Ni<sub>3</sub>Cu in P4/mmm, #123; PBEsol; volume 10.6 Å³ per atom
NaCl-type indium monophosphide, tellurium-for-phosphorus substitution, substituted fraction x = 1/27; GAM; substitution energy -0.57 eV
TaNb<sub>2</sub>MoC<sub>2</sub> in P3m1, #156, nitrogen-for-carbon substitution (next to 6 Nb), substituted fraction x = 1/8; optPBE-vdW (remark: doubtful: it includes the strain energy of another functional's geometry); substitution energy -1.04 eV
Mg<sub>4</sub>ZnCdO<sub>6</sub> in Pm, #6; optPBE-vdW; elastic Debye temperature 633.6 K
ScCoH<sub>3</sub> in Cmcm, #63; r2SCAN; volume 7.7 Å³ per atom
Fe<sub>2</sub>RhAu in P4/mmm, #123; PBEsol+DMFT; largest lasting moment of a d shell in the paramagnet 2.565 μB; largest instantaneous moment of a d shell 2.791 μB
BaPtPdAl<sub>2</sub> in Cmme, #67, strontium-for-barium substitution, substituted fraction x = 1/6; SevenNet-0 (machine-learned potential); substitution energy -0.25 eV
LaPtSi<sub>2</sub> in Cmcm, #63; BEEF-vdW; calculated band gap 0.00 eV
Pd8As2P in C2/m, (100) surface, 20.2 Å film; SCAN+rVV10; work function 4.88 eV
TaTiPtAl<sub>3</sub> in P6<sub>3</sub>mc, #186; revTPSS; reflectance at 589 nm 53.91 %; refractive index at 589 nm 3.462; extinction coefficient at 589 nm 3.183; refractive index at 193 nm 1.698; extinction coefficient at 193 nm 2.607
chalcopyrite zinc germanium diphosphide, titanium-for-germanium substitution, substituted fraction x = 1/8; MACE-MPA-0 (machine-learned potential); substitution energy -0.53 eV
MgBeSn<sub>2</sub>As<sub>4</sub>(100) surface in I-4, #82, 11.6 Å thick layer; HSE06; surface energy 0.78 J/m²
KAuCdS<sub>2</sub>(010) surface in P2/c, #13, 21.4 Å thick layer; r2SCAN+rVV10; electron affinity 2.73 eV
hübnerite (manganese tungsten oxide), neutral tungsten vacancy, vs. pure elements, 24 atoms/cell; PBEsol; formation energy 6.05 eV
Ra<sub>2</sub>LaOsO<sub>6</sub> in Fm-3m, #225, neutral copper at an interstitial site, vs. pure elements, 30 atoms/cell; HSE06 (remark: not the ground state; doubtful: it includes the strain energy of another functional's geometry); formation energy 3.84 eV
Y<sub>8</sub>IrZn<sub>2</sub>(100) surface in C2/m, #12, 8.4 Å thick layer; HSE06; work function 3.18 eV
AlSiP<sub>3</sub> in Pnma, #62; HSE03; calculated band gap 0.69 eV
MgSc<sub>2</sub>In(110) surface in Pmmm, #47, 7.7 Å thick layer; r2SCAN; work function 3.98 eV
beta-zirconium(IV) molybdate, scandium-for-zirconium substitution, substituted fraction x = 1/4; HSE06 (remark: doubtful: it includes the strain energy of another functional's geometry); substitution energy 3.66 eV
ScIn<sub>2</sub>AlN<sub>4</sub> in I-4, #82; PET-OMat-S (machine-learned potential); formation energy -0.73 eV per atom
Zr<sub>3</sub>Zn<sub>3</sub>N in Fd-3m, #227, silicon-for-zinc substitution (12-fold site), substituted fraction x = 1/12; r2SCAN; density of states within about 0.4 eV of the Fermi level 0.581 states/eV per atom
ordered Cd<sub>0.25</sub>Zn<sub>0.75</sub>S(11-20) surface in R3m, #160, 3.9 Å thick layer; r2SCAN; ionization energy 6.40 eV
Fe4Pt2Pd3 in C2/m, (100) surface, 12.0 Å film; PBEsol; surface energy 2.35 J/m²
Mg<sub>3</sub>Y<sub>4</sub>Ga in P4/mmm, #123; r2SCAN; lattice constant a 3.736 Å; lattice constant c 15.07 Å
ordered ZnS<sub>0.25</sub>Se<sub>0.75</sub> in P-4m2, #115, tellurium-for-selenium substitution (site 2 of 2), substituted fraction x = 1/12; HSE06; calculated widest gap near the Fermi level 2.341 eV; calculated gap between filled and empty levels 2.341 eV
molybdenum diphosphide in Cmc2<sub>1</sub>, #36, indium-for-molybdenum substitution, 8.33% In doping; LDA; density of states within about 0.4 eV of the Fermi level 0.247 states/eV per atom
(11-20) PdBaSbO6 surface in P312, 5.3 Å film; r2SCAN; calculated band gap 0.00 eV
Ir<sub>3</sub>Cu<sub>2</sub>(10-11) surface in R-3m, #166, 4.6 Å thick layer; PBEsol (remark: doubtful: the cells may differ in a second way, such as a distortion that only some of them made, so their differences needn't come from the stated change); surface energy 2.73 J/m²
Ca<sub>4</sub>PrB<sub>3</sub>O<sub>10</sub> in Cm, #8; HISS (remark: doubtful); calculated widest gap near the Fermi level 6.182 eV
PtCu<sub>2</sub>Al in P4/mmm, #123, neutral copper antisite on the platinum site, vs. pure elements, 32 atoms/cell; r2SCAN; formation energy 1.43 eV
CdHg<sub>4</sub>Se<sub>4</sub>Te in I-4m2, #119; Stillinger-Weber (force field); shear modulus (Hill average) 19.13 GPa; Young's modulus (Hill average) 50.80 GPa; elastic constant C11 74.82 GPa; elastic constant C12 31.32 GPa; elastic constant C13 40.05 GPa; elastic constant C33 70.14 GPa
LaRh<sub>4</sub>Sn<sub>6</sub> in I-42m, #121; rVV10; density of states within about 0.4 eV of the Fermi level 0.455 states/eV per atom